Simulation summary

Compound; System; Theory; Result
the first transition state in the aqueous cleavage of the Si-C bond of Si(OSiH3)2(OH)-CH3 (a cluster model of a low-k organosilicate) by water (helped by NH3); "3 further explicit waters, etchant at 1 mol/L, associative path; at this point: Si-O forms and H transfer"; ωB97M-V/SMD//B3LYP-D4; "Si-C WBO (bond to leaving group) 0.79; IAO atomic charge at the Si centre 1.76 e; charge of the departing C atom in the intrinsic atomic orbital basis -0.91 e; Wiberg bond order of the Si–O bond being formed 0.38"
the intermediate in the aqueous cleavage of the Si-C bond of Si(OH)3-CH3 (a cluster model of a low-k organosilicate) by F⁻; "2 further explicit waters, etchant at 1 mol/L, associative path; at this point: adduct"; ωB97M-V/SMD//B3LYP-D4; "Si-C WBO (bond to leaving group) 0.75; IAO atomic charge at the Si centre 1.82 e; charge of the departing C atom in the intrinsic atomic orbital basis -0.93 e; Wiberg bond order of the new Si–F bond 0.43"
the transition state in the aqueous cleavage of the Si-C bond of SiH-CH2 at a corner of the cage Si4(CH2)6, whose other corners bear H (a cluster model of SiC) by HF2⁻; "3 further explicit waters, etchant at 1 mol/L, direct path with no adduct; at this point: Si-F forms, Si-C breaks and H transfer"; ωB97M-V/SMD//B3LYP-D4; "Si-C WBO (bond to leaving group) 0.25; IAO atomic charge at the Si centre 1.35 e; charge of the departing C atom in the intrinsic atomic orbital basis -1.16 e; Wiberg bond order of the Si–F bond being formed 0.44"
the third transition state in the aqueous cleavage of the Si-C bond of SiF3-CH=CH2 (a cluster model of a low-k film, as made or after a plasma) by F⁻; "3 further explicit waters, etchant at 1 mol/L, associative path; at this point: Si-C breaks and H transfer"; ωB97M-V/SMD//B3LYP-D4; "Si-C WBO (bond to leaving group) 0.37; IAO atomic charge at the Si centre 1.96 e; charge of the departing C atom in the intrinsic atomic orbital basis -0.59 e"
intermediate in the aqueous cleavage of the Si-C bond of Si(OH)2F-CH2SiH3 (a cluster model of SiC or SiCO) by water (helped by NH3); "3 further explicit waters, etchant at 1 mol/L, associative path; at this point: adduct"; ωB97M-V/SMD//B3LYP-D4; "Si-C WBO (bond to leaving group) 0.73; IAO atomic charge at the Si centre 1.81 e; charge of the departing C atom in the intrinsic atomic orbital basis -1.12 e"
the first transition state in the aqueous cleavage of the Si-C bond of Si(OH)2F-CH3 (a cluster model of a low-k organosilicate) by OH⁻ with N(CH3)4⁺; "3 further explicit waters, etchant at 1 mol/L, its parts already together, associative path; at this point: Si-O forms"; ωB97M-V/SMD//B3LYP-D4; "Si-C WBO (bond to leaving group) 0.79; IAO atomic charge at the Si centre 1.85 e; charge of the departing C atom in the intrinsic atomic orbital basis -0.94 e; Wiberg bond order of the Si–O bond being formed 0.18"
third transition state in the aqueous cleavage of the Si-C bond of SiF3-CH2NH2 (a cluster model of a low-k film, as made or after a plasma) by F⁻; "3 further explicit waters, etchant at 1 mol/L, associative path; at this point: Si-C breaks and 3 H transfers"; ωB97M-V/SMD//B3LYP-D4; "Si-C WBO (bond to leaving group) 0.12; IAO atomic charge at the Si centre 2.00 e; charge of the departing C atom in the intrinsic atomic orbital basis -0.66 e"
intermediate in the aqueous cleavage of the Si-C bond of Si(OH)3-CF3 (a cluster model of a low-k film, as made or after a plasma) by HF2⁻; "3 further explicit waters, etchant at 1 mol/L, associative path; at this point: adduct"; ωB97M-V/SMD//B3LYP-D4; "Si-C WBO (bond to leaving group) 0.59; IAO atomic charge at the Si centre 1.78 e; charge of the departing C atom in the intrinsic atomic orbital basis 0.54 e; Wiberg bond order of the new Si–F bond 0.45"
first transition state in the aqueous cleavage of the Si-C bond of SiF3-CH3 (a cluster model of a low-k organosilicate) by water; "6 further explicit waters, in pure water, associative path; at this point: Si-O forms"; ωB97M-V/SMD//B3LYP-D4; "Si-C WBO (bond to leaving group) 0.85; IAO atomic charge at the Si centre 2.01 e; charge of the departing C atom in the intrinsic atomic orbital basis -0.95 e; Wiberg bond order of the Si–O bond being formed 0.06"
intermediate in the aqueous cleavage of the Si-C bond of Si(OH)3-CF3 (a cluster model of a low-k film, as made or after a plasma) by F⁻; "3 further explicit waters, etchant at 1 mol/L, associative path; at this point: adduct"; ωB97M-V/SMD//B3LYP-D4; "Si-C WBO (bond to leaving group) 0.59; IAO atomic charge at the Si centre 1.79 e; charge of the departing C atom in the intrinsic atomic orbital basis 0.54 e; Wiberg bond order of the new Si–F bond 0.49"